First-principles data

- Fe₇₅B₁₅W₁₀ metallic glass: r2SCAN (remark: a learned potential made the glass) density 9.05 g/cm³